Formula, Symmetry, Case, Functional, Remark, Isotropic hyperfine constant a(²⁹Si) [MHz], Anisotropic part b of the silicon-29 hyperfine interaction (where A∥ = a + 2b) [MHz]
diamond cubic Si, "Fd-3m, #227", "Ga–vacancy pair (Ga_Si–V_Si), charge 0, spin 1/2, about Cs symmetry, nucleus: Si with 3 Si at 2.37 to 2.44 Å, 3.73 Å from the atom with the most spin, mean of 2 alike", PBEsol on HSE06 geometries, the isotropic part lacks core polarization, -64.4, -4.29
alpha-quartz O2Si, "P3221, #154", "B–Sn defect pair (B_Si–Sn_Si), charge 0, spin 1/2, about C1 symmetry, nucleus: Si with 4 O at 1.61 to 1.63 Å, 3.86 Å from the atom with the most spin", HSE06, the isotropic part lacks core polarization, 1.15, -0.17